When one substitutional platinum atom on the titanium sublattice 2.8 Å beneath the Si/Ti-terminated (131) facet of TiSi2 in the C54 structure (axes a < b < c) is calculated with rev-vdW-DF2, the vertical position of Pt above the clean surface's outermost atoms is -3.05 angstrom, the off-center displacement of Pt is 0.23 angstrom, the shortest d(Pt–Si) is 2.50 angstrom, the net Bader charge of Pt is -1.21 e and the largest atomic displacement in the host lattice is 0.56 angstrom.